Q: What does r2SCAN give for tetragonal Na2HgI4 in I-4?
A: The harmonic average of the effective mass of holes over crystal directions is 0.989 m_e.

Q: What does PBEsol+D3 give for monoclinic Mg2CdZnO4 in Pm?
A: The harmonic average of the effective mass of holes over crystal directions is 0.810 m_e.